Simulation summary

crystal & space group & functional & result \\
\hline
tetragonal LaNiPdGe$_2$ & P4/nmm, No. 129 & DFT (r2SCAN) & shear modulus G 52.4 GPa; Young's modulus E 137 GPa; Poisson ratio 0.31; density 8.25 g/cm³; modulus of hydrostatic compression 120 GPa; universal elastic anisotropy index 0.56 \\
rhombohedral PbMnIn$_4$S$_8$ & R3m, No. 160 & DFT (r2SCAN) & Mn–S nearest-neighbor distance 2.48 angstrom; In–S nearest-neighbor distance 2.53 angstrom; Pb–S nearest-neighbor distance 2.70 angstrom \\
orthorhombic ordered Na$_{0.75}$Li$_{0.25}$Br & Cmmm, No. 65 & r2SCAN+rVV10 & average Bader volume of Na 9.3 Å3; average Bader volume of Li 4.2 Å3; average Bader volume of Br 40.6 Å3 \\
monoclinic Sc$_3$PdSi$_3$ & C2/m, No. 12 & DFT (r2SCAN) & electronic DOS at the Fermi energy 0.40 per eV per atom \\